First-principles data

Within HISS, a near-interface V_Ga at the Al2O3/In0.5Ga0.5As(001) interface, As-terminated (interface 2 (lower, As-terminated In0.5Ga0.5As (001) vs Al2O3), 8.4 Å into In0.5Ga0.5As, site with 4 As bonds) (remark: one site in one model; one charge is only metastable; the defect moves or rebonds away from this site; not converged with the cell's size; the same calculation in HSE06 missed its lab check) is found to have an energy of the +1/0 transition level relative to the valence-band edge of In0.5Ga0.5As of 1.22 eV.